DFT results

| Formula | Case | Theory | Remark | Result |
|---|---|---|---|---|
| amorphous InGaZnO4 of low density (5.24 g/cm³) | O atom (bonded to 2 In and 2 Zn; to 2 In and 1 Zn without the defect; 3.52 Å from the defect) at an O vacancy (charge +2; the missing O was bonded to 3 In and 1 Zn; nearest metals In at 2.4 Å, In at 2.6 Å, Zn at 2.8 Å, In at 3.2 Å and Zn at 3.3 Å) | DFT (r2SCAN) | not checked against measurements; a learned potential made the glass; includes a lasting rearrangement of the glass; without the cell's charged background, about 0.2 eV higher per unit of positive charge; with the core hole its sign may differ | initial-state O 1s binding-energy shift (relative to its element's mean in the defect-free film) -0.40 eV; initial-state O 1s binding-energy shift (relative to the same atom without the defect) -0.17 eV |
| a-Ta2O5 slab with 4.7 surface OH per nm² | reaction O-H* + HfCl4 → O-HfCl3* + HCl at a full inhibitor layer of butanethiol (bound by BuSH + OH* → C4H9S* + H2O; 3.1 per nm²), less one molecule per cell,, surface cell area 1.27 nm² | ωB97M-V//r2SCAN+rVV10 | not checked against measurements; an unconfirmed saddle; one patch of a glass that a learned potential made; the slab has a lower form | transition-state energy (relative to the separated reactants) -1.06 eV; activation barrier (from the adsorbed state) 0.88 eV; shift of the transition-state energy by the inhibitor (inhibited less uninhibited surface, each at its best site) 0.32 eV |